DFT results

tetragonal calcium cobalt iridium germanide (Ca2CoIr3Ge4) [P-4m2, tetragonal] by r²SCAN -> mean Bader atomic volume of calcium 13.0 Å3, mean Bader atomic volume of cobalt 14.4 Å3, mean Bader atomic volume of iridium 24.1 Å3, mean Bader atomic volume of germanium 15.8 Å3
monoclinic potassium strontium magnesium chloride (K2SrMgCl6) [P2_1/c, monoclinic] by r2SCAN+rVV10 -> mean Bader atomic volume of potassium 21.3 Å3, mean Bader atomic volume of strontium 18.3 Å3, mean Bader atomic volume of magnesium 5.5 Å3, mean Bader atomic volume of chlorine 34.2 Å3
monoclinic C26H20N2 [C2, monoclinic] by r2SCAN+rVV10 -> mean Bader atomic volume of carbon 10.6 Å3, mean Bader atomic volume of hydrogen 6.6 Å3, mean Bader atomic volume of nitrogen 15.0 Å3
trigonal rubidium sodium hafnium fluoride (RbNaHfF6) [P-31c, trigonal] by r²SCAN -> mean Bader atomic volume of rubidium 27.8 Å3, mean Bader atomic volume of sodium 8.2 Å3, mean Bader atomic volume of hafnium 9.8 Å3, mean Bader atomic volume of fluorine 18.3 Å3
monoclinic lithium thallium indium iodide (LiTl3In2I6) [C2/m, monoclinic] by r2SCAN+rVV10 -> mean Bader atomic volume of lithium 4.6 Å3, mean Bader atomic volume of thallium 33.8 Å3, mean Bader atomic volume of indium 31.4 Å3, mean Bader atomic volume of iodine 49.2 Å3
La2Rh2Cd [P4/mbm] by r²SCAN -> mean Bader atomic volume of lanthanum 21.6 Å3, mean Bader atomic volume of rhodium 24.1 Å3, mean Bader atomic volume of cadmium 25.3 Å3
monoclinic iron nickel phosphide (Fe3NiP4) [Pm, monoclinic] by r²SCAN -> mean Bader atomic volume of iron 9.3 Å3, mean Bader atomic volume of nickel 9.7 Å3, mean Bader atomic volume of phosphorus 13.7 Å3
hexagonal Sc2AsS [P6_3/mmc, hexagonal] by r²SCAN -> mean Bader atomic volume of scandium 11.0 Å3, mean Bader atomic volume of arsenic 28.9 Å3, mean Bader atomic volume of sulfur 26.8 Å3
tetragonal Sr3LaPd4 intermetallic [P4/mmm, tetragonal] by r²SCAN -> mean Bader atomic volume of strontium 19.5 Å3, mean Bader atomic volume of lanthanum 21.5 Å3, mean Bader atomic volume of palladium 30.9 Å3
monoclinic Pd3SbP [P2_1/c, monoclinic] by r²SCAN -> mean Bader atomic volume of palladium 16.9 Å3, mean Bader atomic volume of antimony 21.1 Å3, mean Bader atomic volume of phosphorus 14.2 Å3
triclinic C3S8 [P-1, triclinic] by r2SCAN+rVV10 -> mean Bader atomic volume of carbon 10.3 Å3, mean Bader atomic volume of sulfur 24.1 Å3
monoclinic MgPd2Ag6 intermetallic [C2/m, monoclinic] by r²SCAN -> mean Bader atomic volume of magnesium 5.8 Å3, mean Bader atomic volume of palladium 19.3 Å3, mean Bader atomic volume of silver 17.6 Å3
tetragonal Y2Rh5InGa2 intermetallic [P4/mbm, tetragonal] by r²SCAN -> mean Bader atomic volume of yttrium 14.4 Å3, mean Bader atomic volume of rhodium 20.0 Å3, mean Bader atomic volume of indium 17.3 Å3, mean Bader atomic volume of gallium 12.2 Å3
tetragonal ScZr2Ni3 intermetallic [P4/mmm, tetragonal] by r²SCAN -> mean Bader atomic volume of scandium 11.2 Å3, mean Bader atomic volume of zirconium 14.3 Å3, mean Bader atomic volume of nickel 19.0 Å3
tetragonal AgGaGeO4 [I-4, tetragonal] by r²SCAN -> mean Bader atomic volume of silver 20.9 Å3, mean Bader atomic volume of gallium 9.0 Å3, mean Bader atomic volume of germanium 7.5 Å3, mean Bader atomic volume of oxygen 16.0 Å3
tetragonal Ru2SiB2 [I4/mmm, tetragonal] by r²SCAN -> mean Bader atomic volume of ruthenium 14.1 Å3, mean Bader atomic volume of silicon 9.9 Å3, mean Bader atomic volume of boron 6.8 Å3
cubic strontium nickel germanide (SrNiGe) [P2_13, cubic] by r²SCAN -> mean Bader atomic volume of strontium 19.9 Å3, mean Bader atomic volume of nickel 19.7 Å3, mean Bader atomic volume of germanium 25.6 Å3
Cs2AgInCl6 double perovskite [Fm-3m] by r2SCAN+rVV10 -> mean Bader atomic volume of cesium 36.6 Å3, mean Bader atomic volume of silver 18.2 Å3, mean Bader atomic volume of indium 13.5 Å3, mean Bader atomic volume of chlorine 29.7 Å3
tetragonal Cs2IrI2Cl4 [I4/mmm, tetragonal] by r2SCAN+rVV10 -> mean Bader atomic volume of cesium 36.2 Å3, mean Bader atomic volume of iridium 15.5 Å3, mean Bader atomic volume of iodine 40.9 Å3, mean Bader atomic volume of chlorine 28.8 Å3
tetragonal Au2ZnAl intermetallic [P4mm, tetragonal] by r²SCAN -> mean Bader atomic volume of gold 23.1 Å3, mean Bader atomic volume of zinc 12.1 Å3, mean Bader atomic volume of aluminum 7.3 Å3
triclinic C28H32Cl2MnN8O2 [P-1, triclinic] by r2SCAN+rVV10 -> mean Bader atomic volume of nitrogen 12.4 Å3, mean Bader atomic volume of hydrogen 5.7 Å3, mean Bader atomic volume of manganese 10.4 Å3, mean Bader atomic volume of carbon 9.9 Å3, mean Bader atomic volume of oxygen 18.6 Å3, mean Bader atomic volume of chlorine 37.3 Å3
orthorhombic Sr8Pt2Au3 intermetallic [Cmmm, orthorhombic] by r²SCAN -> mean Bader atomic volume of strontium 23.1 Å3, mean Bader atomic volume of platinum 51.6 Å3, mean Bader atomic volume of gold 44.2 Å3
monoclinic Mn2Co2Al7 intermetallic [C2/m, monoclinic] by r²SCAN -> mean Bader atomic volume of manganese 21.1 Å3, mean Bader atomic volume of cobalt 20.3 Å3, mean Bader atomic volume of aluminum 9.6 Å3
K2Zr3OF12 [R-3m] by r²SCAN -> mean Bader atomic volume of potassium 19.7 Å3, mean Bader atomic volume of zirconium 9.3 Å3, mean Bader atomic volume of oxygen 12.8 Å3, mean Bader atomic volume of fluorine 13.7 Å3
hexagonal ZrCu2Zn3 intermetallic [P6/mmm, hexagonal] by r²SCAN -> mean Bader atomic volume of zirconium 15.9 Å3, mean Bader atomic volume of copper 14.1 Å3, mean Bader atomic volume of zinc 14.3 Å3
orthorhombic strontium calcium molybdenum oxide (Sr2CaMoO6) [Pmmn, orthorhombic] by r²SCAN -> mean Bader atomic volume of strontium 17.8 Å3, mean Bader atomic volume of calcium 10.6 Å3, mean Bader atomic volume of molybdenum 8.2 Å3, mean Bader atomic volume of oxygen 14.6 Å3
hexagonal magnesium chromium phosphide (MgCr6P4) [P-6m2, hexagonal] by r²SCAN -> mean Bader atomic volume of magnesium 5.9 Å3, mean Bader atomic volume of chromium 11.1 Å3, mean Bader atomic volume of phosphorus 20.0 Å3
Co3Ni2 [R-3m] by r²SCAN -> mean Bader atomic volume of cobalt 10.5 Å3, mean Bader atomic volume of nickel 10.8 Å3
cubic copper chromium titanium selenide (CuCr4TiSe8) [F-43m, cubic] by r²SCAN -> mean Bader atomic volume of copper 15.8 Å3, mean Bader atomic volume of chromium 10.9 Å3, mean Bader atomic volume of titanium 12.5 Å3, mean Bader atomic volume of selenium 27.8 Å3
Li3Au [Fm-3m] by r²SCAN -> mean Bader atomic volume of lithium 3.7 Å3, mean Bader atomic volume of gold 50.0 Å3
tetragonal Ta4FePt intermetallic [P4/mcc, tetragonal] by r²SCAN -> mean Bader atomic volume of tantalum 16.3 Å3, mean Bader atomic volume of iron 14.8 Å3, mean Bader atomic volume of platinum 19.8 Å3
tetragonal calcium iron germanide (CaFeGe) [P4/nmm, tetragonal] by r²SCAN -> mean Bader atomic volume of calcium 14.8 Å3, mean Bader atomic volume of iron 14.8 Å3, mean Bader atomic volume of germanium 30.7 Å3